Computed values

At the GGA-PBEsol level, Sc substituting for Hf in HfTaV2Ge2 in P4mm (1 in 4) shows a substitution energy of -0.10 eV.

According to MACE-MPA-0 (machine-learned potential), the tetragonal NpPd2Si2(100) surface in #139 (4.0 Å film) (remark: not the ground state) has a surface energy of 1.42 J/m2.

At the r²SCAN level, the neutral point defect V_Li (site 1 of 6) in monoclinic lithium orthotantalate (Li3TaO4) in #13 (48-atom cell) shows a net spin moment of the cell of 1 μB and a largest spin moment on one atom of 0.589 μB.

According to DD-r²SCANH, the point defect Sr_Ba (6-fold site) in tetragonal Ba2Ca2PBiO in #107 (1 in 10) has a computed widest gap near the Fermi level of 1.294 eV and a computed gap between filled and empty levels of 1.294 eV.

According to r²SCAN, the point defect Au_Mg (site 2 of 2) in triclinic Mg2CdZn3Te6 in #1 (1 in 4) has a computed widest gap near the Fermi level of 1.423 eV and a computed gap between filled and empty levels of 0.000 eV.

According to HSE06+D3(BJ), trigonal TaW3S7Te in #156 has a density of states within about 0.4 eV of the Fermi level of 0.174 states/eV per atom.

According to MACE-MPA-0+D3(BJ) (machine-learned potential), monoclinic Ca2LaInSe3S in #6 has a transverse speed of sound in a polycrystal of 2.186 km/s and an elastic Debye temperature of 241.8 K.

At the HSE06 level, Mn substituting for Ru (site 2 of 2) in Mg3RuO6 in R-3 (1 in 4) shows a spin polarisation near the Fermi level of 97.34 %, a net spin moment of the cell of 7 μB and a largest spin moment on one atom of 2.806 μB.

At the r²SCAN+SOC level, rhombohedral Ba4Ag2Ga in #166 shows a density of states within about 0.4 eV of the Fermi level of 0.746 states/eV per atom.

At the rVV10 level, trigonal ZrNb2MoS8 in #156 shows a density of states within about 0.4 eV of the Fermi level of 0.425 states/eV per atom, a spin polarisation near the Fermi level of -7.81 % and a largest spin moment on one atom of 0.300 μB.

According to r²SCAN, the neutral point defect V_In in tetragonal HfPd6In in #123 (32-atom cell) has a mean outward shift of the defect site's first shell of neighbours of -0.012 Å and a largest shift of a host atom of 0.023 Å.

At the r²SCAN level, the monoclinic W4Mo2C3(010) surface in #8 (9.0 Å film) shows a computed band gap of 0.00 eV.